First-principles data

crystal; symmetry; system; method; remark; result; measured
Ag8Se; I4/mmm, #139; -; HSE06 hybrid DFT; -; "crystallographic density Dx 9.59 g/cm3; E_hull (compound itself excluded from the hull) 47 meV atom⁻¹"; -
ZnPrCsTe3; Cmcm, #63; -; HSE06 hybrid DFT; 4f levels left out; theoretical VBM–CBM gap 2.01 eV; band gap 2.12 eV (orthorhombic, approximate)
PdLi2O2; Immm, #71; -; r2SCAN meta-GGA; -; compression modulus 102 GPa; -
InSiTe3; P-31m, #162; fluorine in an interstitial position; the study of a defect in DD-RSH-CAM (with r2SCAN+rVV10's lattice and size correction); -; "DD-RSH-CAM donor transition level below the conduction band minimum 0.56 eV; defect acceptor level above the VBM (DD-RSH-CAM) 0.51 eV; distance of the deepest charge transition level from the closer band edge, calculated with DD-RSH-CAM 0.51 eV"; -
BeZn3Se4; I-42m, #121; -; DFT-LDA; -; "rigidity modulus 36 GPa; E-modulus 93 GPa"; -
CoCd12Hg11O24; C2/m, #12; -; r2SCAN meta-GGA; -; mean atomic volume 16.3 Å^3/atom; -
CdHf2N; P63/mmc, #194; -; r2SCAN meta-GGA; -; total magnetic moment per atom 0.00 Bohr magnetons per atom; -
Ba7Bi3O2; I4/mmm; -; r2SCAN+rVV10; -; mean atomic volume 35.0 Å^3/atom; -
V2Ti3Ge3; P63/mcm, #193; -; r2SCAN, from the Fermi surface; -; average plasma frequency 1.85 eV; -
Fe6NaGe6; Immm, #71; -; r2SCAN meta-GGA; -; "rigidity modulus 82 GPa; E-modulus 200 GPa"; -
GaAg6Mg3; P21/m, #11; -; r2SCAN meta-GGA; -; "rigidity modulus 19 GPa; E-modulus 53 GPa"; -
ordered SnTe0.75Se0.25; P2/c, #13; -; r2SCAN+rVV10; -; "crystallographic density Dx 6.39 g/cm3; E_hull (compound itself excluded from the hull) 22 meV atom⁻¹; energy of cohesion 3.32 eV/atom; N(EF) 0.00 per eV per atom"; -
ordered PbTe0.5Se0.5; R-3m, #166; (10-11) surface plane; r2SCAN meta-GGA; -; surface energy σ 0.31 J m-2; -
ScY3O6; R-3, #148; vacancy on the oxygen sublattice; the study of a defect in DD-RSH-CAM (with r2SCAN's lattice and size correction); -; "DD-RSH-CAM donor transition level below the conduction band minimum 2.30 eV; defect acceptor level above the VBM (DD-RSH-CAM) 6.87 eV; distance of the deepest charge transition level from the closer band edge, calculated with DD-RSH-CAM 3.39 eV"; -
ordered BaZr0.75Ti0.25O3; Im-3m, #229; -; HSE06 hybrid DFT; -; theoretical VBM–CBM gap 4.14 eV; -
ordered Hg0.8Cd0.2Te0.8Se0.2; I-4, #82; -; r2SCAN+rVV10; -; compression modulus 45 GPa; -
BiAg3Se3; R3c, #161; temperature: 300, doping: 20; r2SCAN meta-GGA; -; "n-type Nv*K* at 300 K and a carrier density of 10²⁰ cm⁻³ 2.7; peak σS² along the most favorable axis relative to σS² along the least favorable axis at equal n-type doping (300 K) 1.4; Nv*K* for holes (p = 10²⁰ cm⁻³, T = 300 K) 0.9; thermoelectric power factor (PF) anisotropy ratio, best/worst axis, with hole doping optimised for the best axis (T = 300 K) 2.1"; -
gamma′-GaNi3; -; -; r2SCAN meta-GGA; -; total magnetic moment per atom 0.24 Bohr magnetons per atom; "GaNi3 (Pm-3m): saturation moment per atom 0.122 μB (doped with 1 at.% Fe; printed per Fe atom, magnetization)"
cubic BaF2; Fm-3m; -; HSE06 hybrid DFT; -; total magnetic moment per atom 0.00 Bohr magnetons per atom; -
Cu4ZrSc5; P4/mmm, #123; -; r2SCAN meta-GGA; -; compression modulus 87 GPa; -
barium zinc oxysulfide; P63mc, #186; -; r2SCAN meta-GGA; -; "rigidity modulus 26 GPa; E-modulus 69 GPa"; -
Sr2MgTeO6; C2/m; -; HSE06 hybrid DFT; -; theoretical minimum direct band gap 4.64 eV; -
Cu6CaGe2; P4/mmm, #123; compare: mixture; LDA against the same mixture relaxed again; -; energy above the competing phase assemblage in the local-density approximation 52 meV atom⁻¹; -
perovskite LuNdO3; -; (121) surface plane; r2SCAN meta-GGA; -; surface energy σ 1.26 J m-2; -
Ru2Rh; Cmcm; -; r2SCAN meta-GGA; -; total magnetic moment per atom 0.00 Bohr magnetons per atom; -
HfGeO4; I41/amd; (100) surface, atoms: as cut, against: GaAs; band alignment (HSE06, as a correction to r2SCAN); -; "HSE06 CBO vs. GaAs 0.92 eV; hole barrier height Φh from GaAs (HSE06) 4.02 eV; barrier height min(Φe, Φh) from GaAs at the HSE06 level 0.92 eV"; -
Sc3SbTe2; Immm, #71; sulfur in an interstitial position; r2SCAN+rVV10; -; "binding energy of an extra sulfur atom to the host lattice 0.06 eV; ΔV_rel(S_i) 34.2 Å3; change in total magnetization of the cell upon insertion of one S atom 0.00 μB"; -
Sr2TmGaSe5; Cmc21; -; r2SCAN+rVV10; -; mean atomic volume 26.3 Å^3/atom; -
MnMgBi2O6; R3, #146; -; r2SCAN meta-GGA; -; "crystallographic density Dx 8.26 g/cm3; E_hull (compound itself excluded from the hull) 9 meV atom⁻¹; energy of cohesion 4.52 eV/atom"; -
ordered MgTe0.2Se0.8; I-4m2, #119; -; r2SCAN+rVV10; -; "crystallographic density Dx 3.43 g/cm3; E_hull (compound itself excluded from the hull) 30 meV atom⁻¹; energy of cohesion 3.59 eV/atom"; -
CuHgSeCl; Pbam; -; r2SCAN meta-GGA; -; total magnetic moment per atom 0.00 Bohr magnetons per atom; -
Ag2PtY3; P-3m1, #164; (10-12) surface plane; r2SCAN meta-GGA; -; vacuum work function 3.34 eV; -